## 4H-SiC (P63mc), P on C's site next to P on Si's site, on the hexagonal site of C and the quasi-cubic site of Si, net spin 0 μB at charge +2 and 1 μB at charge +1
DD-r2SCAN results
remark: one charge is never the lowest (negative U); the pair isn't bound at some charges; such values missed their lab check
lattice relaxation energy in charge state +2, starting from the relaxed structure of charge state +1: 0.81 eV
Huang–Rhys factor S for relaxation in charge state +2 from the geometry of charge state +1: 14
ħΩ (charge +2, +2/+1 configuration coordinate): 54 meV
ħΩ (charge +1, +2/+1 configuration coordinate): 45 meV
emission linewidth at 0 K for hole capture by the +1 charge state: 0.54 eV

## monoclinic ZrO2 (P21/c), Se on O's site, on the O site with 3 Zr neighbours at a mean 2.09 Å, net spin 0 μB at charge 0 and 1 μB at charge -1
DD-r2SCAN results
remark: such values missed their lab check
lattice relaxation energy in charge state 0, starting from the relaxed structure of charge state -1: 0.90 eV
Huang–Rhys factor S for relaxation in charge state 0 from the geometry of charge state -1: 19
ħΩ (charge 0, 0/-1 configuration coordinate): 39 meV
ħΩ (charge -1, 0/-1 configuration coordinate): 35 meV